Calculated properties

Q: What does LAK on r²SCAN geometries give for an O atom (bonded to 3 Zn; 3.24 Å from the defect) at an O vacancy holding two H (charge +2; as one H on metal and a hydroxyl; the missing O was bonded to 2 In and 2 Zn; nearest metals Zn at 2.0 Å, In at 2.1 Å, In at 2.6 Å, Zn at 3.0 Å and Zn at 3.0 Å) in amorphous oxide of In and Zn in the atomic ratio 1:2 (remark: such values missed their lab check; a learned potential made the glass)?
A: The ¹⁷O quadrupolar coupling constant C_Q is 4.40 MHz.

Task: estimate the transition-state theory on rev-vdW-DF2//r²SCAN+rVV10 result for the reaction HfCp(NMe2)3 → C11H22HfN3* + H* (by C-H scission; HfCp(NMe2)3 = (cyclopentadienyl)tris(dimethylamido)hafnium) at a full inhibitor layer of trimethoxy(phenyl)silane (bound by SiPh(OMe)3 → SiC9H13O3* + ½ H2; 1.3 per nm²), less one molecule per cell, on bare W(110) surface (1.48 nm² cell, gas at 10 Pa) (remark: not checked against measurements; a spectator ligand has slipped on or left its metal; an unconfirmed saddle; assumes that the H is carried off; with estimated vibrations).
Answer: log10 of the net turnover frequency in s⁻¹ at 150 °C, neglecting competing reactions 4.1, log10 of the net turnover frequency in s⁻¹ at 250 °C, neglecting competing reactions 3.5 and log10 of the net turnover frequency in s⁻¹ at 350 °C, neglecting competing reactions 1.9

Q: What does rev-vdW-DF2 give for the sulfur atom adsorbed on the (100) surface of iridium (1.7 S atoms/nm², most stable site) (remark: the real surface reconstructs, unlike this one)?
A: The max. host atom displacement is 0.04 Å and the host-lattice strain energy is 0.07 eV.

Task: estimate the DD-RSH-CAM result for As at an interstitial site in ordered GeSe0.75S0.25 [P-1] (an ordered alloy).
Answer: dNN(As–S) at q = +3 2.27 Å, dNN(As–Se) at q = +1 2.37 Å and dNN(As–S) at q = -1 2.19 Å

Q: What does ωB97M-V/C-PCM//B3LYP-D4 give for the aqueous oxidation of the Si-Si bond of Si(OSiH3)(SiH3)2-SiH3 (a cluster model of silicon under its native oxide) by H2O2 (3 further explicit waters, etchant at 1 mol/L, multistep oxidation) (remark: this method missed its lab check; in ωB97M-V/SMD it lies below a neighboring minimum, so is no barrier from that side)?
A: The G(TS1) − ΣG(isolated reactants) at 25 °C (Si–O bond formation and 2 H transfers) is 92.6 kJ mol⁻¹.

Task: estimate the RPBE-D3//r²SCAN+rVV10 result for HCHO on hydroxylated monoclinic HfO2(-111) with 2.3 terminal and 2.3 bridging OH per nm² (coverage 0.76 per nm², intact) (remark: not checked against measurements; a bond of the surface opens).
Answer: adsorption energy E_ads (negative = exothermic) -1.03 eV

Q: What does B2GP-PLYP-D3(BJ)//ωB97X-D3(BJ) give for the loss of CO from Co(CO)(NO) to give Co(NO) in the gas phase (remark: not checked against measurements; a ground state's spin is unsure; lacks the spin-orbit correction)?
A: The energy required to break the bond at T = 0 K is 2.44 eV.

Q: What does PBEsol ΔSCF on r²SCAN+rVV10 geometries give for a C atom (bonded to 3 H and Ga) of intact adsorbed GaMe on bare Cu(111) (coverage 1.14 per nm²) (remark: not checked against measurements; the hole is probably overscreened in this small cell)?
A: The core-level C 1s binding-energy shift (relative to C bonded to 3 H and Ga in gaseous GaMe, after adding the adsorbate-free surface's work function) is -0.53 eV.